Simulation summary

| Crystal | Symmetry | Case | Theory | Remark | Result |
|---|---|---|---|---|---|
| orthorhombic MoReS4 | Pmma | two-dimensional crystal, layer count 1 | rev-vdW-DF2 | - | cleavage energy Ecl 0.53 J m⁻² |
| monoclinic Ge4S2SeTe | Cm | (010) facet, d_slab = 5.9 Å | GGA-PBE | - | E_vac − E_CBM 4.26 eV |
| trigonal MgZn2O3 | P3m1 | neutral O vacancy defect (site 6 of 6), 36-atom supercell, elemental reference states | MACE-MPA-0 (machine-learned potential) | - | formation energy 4.26 eV |
| tetragonal Ti2CO2 | I-4m2 | two-dimensional crystal, 3 ML | LDA | - | calculated minimum direct energy gap 0.822 eV |
| trigonal Cd2AsCl | P3m1 | - | GGA-PBE | - | mean atomic volume 31.2 Å³/atom |
| hexagonal TaWSe4 | P-6m2 | substitutional P impurity at the Se site (next to 3 Ta), 1 in every 16 substituted | LDA | doubtful: it includes the strain energy of another functional's geometry | energy of substitution 1.29 eV |
| cubic ordered Sn0.75Si0.25C | P-43m | - | PET-MAD-S 1.6 (machine-learned potential) | - | VRH shear modulus G 103.7 GPa; polycrystalline Young's modulus (Hill) 255.7 GPa; maximum zone-centre phonon frequency ω_max of the modelled cell 686.2 cm-1; mixing energy relative to SnC and SiC in the F-43m structure 75.02 meV per atom; isotropic Poisson ratio (VRH) 0.233; estimated Vickers hardness (empirical correlation) 15.66 GPa |
| hexagonal ordered MgCl1.5Br0.5 | P-6m2 | - | LDA | - | hole eff. mass (directional harmonic avg.) 2.859 m_0 |
| hexagonal ordered Mg0.5Zn0.5O | P-6m2 | (11-20) facet, d_slab = 3.5 Å | GGA-PBE | - | avg. NN distance rNN 1.947 angstrom; film thickness measured between the outermost atomic centers 2.119 angstrom; closest atom–atom distance 1.934 angstrom |
| SrMg2N2 | P-3m1 | (11-20) surface, 5.5 Å film | GGA-PBEsol | - | E_vac − E_CBM 2.75 eV |
| monoclinic PtNiGe2 | P21/m | (010) facet, d_slab = 7.2 Å | GGA-PBEsol | - | workfunction 4.77 eV |
| rhombohedral ordered Zr0.5Ti0.5N | R-3m | substitutional Pb impurity at the Zr site, 25% Pb substitution | PW91 | - | near-Fermi-level density of states (DOS, window half-width ≈ 0.4 eV) 0.402 states/eV per atom |
| rhombohedral In2GaAl2As5 | R3m | (11-20) facet, d_slab = 6.2 Å | r²SCAN | - | surface energy σ 0.71 J m⁻² |
| rhombohedral VCl3 | R-3 | - | PBE+D3(BJ) | - | near-Fermi-level density of states (DOS, window half-width ≈ 0.2 eV) 0.942 states/eV per atom; near-EF spin polarization 100 %; largest local magnetic moment (spin contribution) 1.793 μB |
| orthorhombic PtPdGeSi | Pmn21 | - | GGA-PBEsol | doubtful: it includes the strain energy of another functional's geometry | formation energy from the elements -0.55 eV/atom |
| orthorhombic InAl2P2As | Imm2 | - | GGA-PBEsol | - | lowest zone-center optical phonon frequency (negative if imaginary) 76.64 cm-1 |
| MgO | - | (110)-cut slab, thickness ≈ 14 Å | GGA-PBE | - | valence band maximum below the vacuum level 4.67 eV |
| delta3-MoN | - | substitutional O impurity at the N site (site 2 of 2), 4.17% O substitution | GGA-PBE | - | a 5.745 angstrom; c lattice constant 5.680 angstrom; mean dopant–neighbour distance over the 6 closest atoms 2.247 angstrom; ΔV/V (per-atom volumes) 0.099 % |
| monoclinic Ga3Al3AsP5 | Cm | - | PBE0@PBE | - | calculated band gap Eg 2.84 eV |
| tetragonal Li4NF | I41/a | neutral F vacancy defect, simulation box of 24 atoms | HSE06 | doubtful | calculated widest band gap in the vicinity of the Fermi level 0.807 eV |
| trigonal InGaNAs | P3m1 | (11-20) facet, d_slab = 7.4 Å | RPBE | - | E_vac − E_CBM 4.28 eV |
| tetragonal ordered Ga0.5Al0.5Sb | P-4m2 | (100) facet, d_slab = 15.2 Å | GGA-PBEsol | - | avg. NN distance rNN 2.648 angstrom; film thickness measured between the outermost atomic centers 13.59 angstrom; closest atom–atom distance 2.619 angstrom |
| AuCu3-type YIn3 | Pm-3m | (111) facet, d_slab = 5.4 Å | LDA | doubtful | near-Fermi-level density of states (DOS, window half-width ≈ 0.2 eV) 0.697 states/eV per atom |
| rhombohedral InScAlGaO6 | R3 | - | revPBE | doubtful: it includes the strain energy of another functional's geometry | formation energy from the elements -2.25 eV/atom |